Calculated properties

* methyl-terminated amorphous SiO2 with residual OH (2.8 Si-CH3 and 1.4 OH per nm²), a model of SiOCH, reaction HCOOH → O2CH* + H* (by O-H scission, opening one of the surface's Si-O bonds), slab cell with a surface area of 1.45 nm²: optB88-vdW//r2SCAN+rVV10 (remark: r2SCAN+rVV10 missed its lab check on barriers; one patch of a glass that a learned potential made; the slab may have a lower form) ETS − EIS, with the adsorbed state as initial state (IS) 1.65 eV, TS energy relative to separated reactants 0.80 eV
* otherwise clean Si(001)-2×1 with an in-plane strain of +1.5%, reaction Cl* + H* → HCl(g) (recombinative desorption) at neighbouring atoms of two dimers in one row (Si-Cl and Si-H), lateral cell area of 2.44 nm²: RPBE//r2SCAN+rVV10 (remark: r2SCAN+rVV10 missed its lab check on barriers; no saddle was found) activation energy barrier (Ea) 2.12 eV